DFT results

| Crystal | Case | Theory | Remark | ⁶³Cu anisotropic hyperfine constant b (A∥ = a + 2b) [MHz] |
|---|---|---|---|---|
| α-quartz silica | (Cu_i–Zr_Si) defect complex, charge +2, spin 1/2, about C1 symmetry, nucleus: Cu with 4 O at 1.88 to 2.28 Å, part of the defect and with the most spin | PBEsol on HSE06 geometries | transition-metal guests' couplings missed their lab check; the orbital term is left out, and may be large | 200 |